{"formula": "Ta2NbGa2", "sg": "P4/mbm, #127", "xc": "r²SCAN", "formation energy [eV per atom]": -0.37}
{"formula": "Cs2RbRhF6", "sg": "R-3, #148", "xc": "PBEsol+DMFT", "largest lasting moment of a d shell in the paramagnet [μB]": 0.000, "largest instantaneous moment of a d shell [μB]": 0.795}
{"formula": "Ag2CuPSe4", "sg": "I-4, #82", "xc": "rev-vdW-DF2", "remark": "doubtful: it includes the strain energy of another functional's geometry", "formation energy [eV per atom]": -0.07}
{"formula": "hafnium(IV) fluoride (HfF4)", "sg": "Fdd2, #43", "xc": "PBEsol", "remark": "without LO-TO splitting", "highest zone-center phonon frequency [cm⁻¹]": 661}
{"formula": "La2GaGe", "sg": "Fm-3m, #225", "xc": "LDA", "formation energy [eV per atom]": -0.62}
{"formula": "Sr2Y2AgAuSe6", "sg": "Amm2, #38", "xc": "PBEsol", "mean electronic relative permittivity": 8.286, "long-wavelength refractive index (mean over directions)": 2.878}
{"formula": "NiCoAl", "sg": "Cmcm, #63", "xc": "HSE06", "remark": "doubtful", "formation energy [eV per atom]": -0.52}
{"formula": "AuIrO2", "sg": "P63/mmc, #194", "xc": "LDA+U", "elastic constant C13 [GPa]": 190.1, "elastic constant C33 [GPa]": 366.7, "elastic constant C44 [GPa]": 28.33, "Poisson's ratio (Hill average)": 0.401, "longitudinal speed of sound in a polycrystal [km/s]": 4.525, "transverse speed of sound in a polycrystal [km/s]": 1.841}